1. AgLi (#166): hybrid DFT (HSE06) density of electronic states g(E) within roughly 0.2 eV on either side of the Fermi level 0.287 states/eV per atom, average Fermi velocity 11.69 10⁵ m/s
2. NbRh (#10): r2SCAN+D3(BJ) density of electronic states g(E) within roughly 0.2 eV on either side of the Fermi level 0.946 states/eV per atom
3. KPb2RbSb2 (#99): vdW-DF2 density of electronic states g(E) within roughly 0.2 eV on either side of the Fermi level 0.273 states/eV per atom
4. Al3Ni2 (#139): rMGGAC density of electronic states g(E) within roughly 0.2 eV on either side of the Fermi level 0.278 states/eV per atom
5. FeB-type TiSi (Pnma): v2-sregTM density of electronic states g(E) within roughly 0.2 eV on either side of the Fermi level 0.293 states/eV per atom
6. AlLaZn (#44), -2% biaxial strain in the (001) plane: TM density of electronic states g(E) within roughly 0.2 eV on either side of the Fermi level 0.609 states/eV per atom
7. Ga3MoNbTi3 (#99): HSE12s density of electronic states g(E) within roughly 0.2 eV on either side of the Fermi level 0.664 states/eV per atom
8. AuIn3Sc4 (#123): DFT-LDA density of electronic states g(E) within roughly 0.2 eV on either side of the Fermi level 0.971 states/eV per atom
9. Ge3NiSr (#107): DFT (r2SCAN) density of electronic states g(E) within roughly 0.2 eV on either side of the Fermi level 0.326 states/eV per atom, ħω_p (directional average) 4.801 eV, unscreened plasma energy in the basal plane 5.125 eV, free-carrier plasma energy in the c direction 4.076 eV, direction-averaged ρλ 15.86 10⁻¹⁶ Ω m², basal-plane ρλ 14.29 10⁻¹⁶ Ω m²
10. Ni3Sn4 (#12), at 10 GPa: DFT (r2SCAN) density of electronic states g(E) within roughly 0.2 eV on either side of the Fermi level 0.353 states/eV per atom
11. Ag2As2Ba (#139): r2SCAN-L density of electronic states g(E) within roughly 0.2 eV on either side of the Fermi level 0.372 states/eV per atom
12. CrB-type BNb (#63), +1.6% biaxial strain in the (001) plane, other dimensions held: r2SCAN+D3(BJ) density of electronic states g(E) within roughly 0.2 eV on either side of the Fermi level 0.235 states/eV per atom, average Fermi velocity 6.071 10⁵ m/s, ΔE vs. the undeformed cell 11.71 meV/atom, average of the two in-plane principal stresses (tension taken as positive) 10.01 GPa
13. ordered Ge1.5Si1.5C (#160): r2SCAN+SOC density of electronic states g(E) within roughly 0.2 eV on either side of the Fermi level 0.118 states/eV per atom
14. Ni2Si2Ta (#139): DFT-LDA density of electronic states g(E) within roughly 0.2 eV on either side of the Fermi level 0.475 states/eV per atom
15. CTiZr3 (#221): LDA+SOC density of electronic states g(E) within roughly 0.2 eV on either side of the Fermi level 1.255 states/eV per atom
16. SrPd2As2 (I4/mmm): DFT (r2SCAN) density of electronic states g(E) within roughly 0.2 eV on either side of the Fermi level 0.379 states/eV per atom
17. BaLaP2Pd2 (#164), at 1.5 GPa: DFT (PBEsol) density of electronic states g(E) within roughly 0.2 eV on either side of the Fermi level 0.262 states/eV per atom
18. FeMo3V4 (#69): rev-vdW-DF2 density of electronic states g(E) within roughly 0.2 eV on either side of the Fermi level 0.789 states/eV per atom
19. Au3Ni (#123): hybrid DFT (HSE06) density of electronic states g(E) within roughly 0.2 eV on either side of the Fermi level 0.315 states/eV per atom, average Fermi velocity 8.037 10⁵ m/s
20. NbSe6Ta2W (#146): TM density of electronic states g(E) within roughly 0.2 eV on either side of the Fermi level 0.655 states/eV per atom
21. antiperovskite InLa3O (#221): DFT-LDA density of electronic states g(E) within roughly 0.2 eV on either side of the Fermi level 0.544 states/eV per atom
22. BaCu2Mg2 (#139), on the lattice of CaMg2Cu2: hybrid DFT (HSE06) density of electronic states g(E) within roughly 0.2 eV on either side of the Fermi level 0.449 states/eV per atom
23. SnCdS2 (Pmmm): TASK density of electronic states g(E) within roughly 0.2 eV on either side of the Fermi level 0.108 states/eV per atom
24. BiTaTi2 (#123): DFT (r2SCAN) density of electronic states g(E) within roughly 0.2 eV on either side of the Fermi level 0.753 states/eV per atom, average Fermi velocity 3.394 10⁵ m/s, Hill-averaged shear modulus GH 68.14 GPa, Young's modulus (Voigt–Reuss–Hill average) 174.3 GPa, C11 211.7 GPa, C12 102.6 GPa